DFT results

[PBEsol on HSE06 geometries] Hf1 O4 Zr1 in Pc, defect pair of a H interstitial defect and a substitutional Y impurity at the Zr site, polar orthorhombic phase, Hf and Zr in alternate (001) planes, charge +1, spin 1/2, about C1 symmetry, nucleus: Hf with 7 O at 2.09 to 2.26 Å, 2.1 Å from the atom with the most spin (remark: a lower, rearranged state exists; the isotropic part lacks core polarization): A_iso(¹⁷⁷Hf) = -13.9 MHz, dipolar ¹⁷⁷Hf hyperfine coupling constant T (A∥ = a_iso + 2T) = -0.32 MHz
[r2SCAN on HSE06 geometries] m-HfO2, defect pair of an O-site vacancy and a substitutional Lu impurity at the Hf site, charge 0, spin 1/2, on the O site with 3 Hf at a mean 2.08 Å, about C1 symmetry, nucleus: Hf with 6 O at 2.03 to 2.22 Å, with the most spin (remark: hardly checked against measurements for such a metal; the orbital term is left out, and may be large; the isotropic part lacks core polarization): A_iso(¹⁷⁷Hf) = 176 MHz, dipolar ¹⁷⁷Hf hyperfine coupling constant T (A∥ = a_iso + 2T) = 13.3 MHz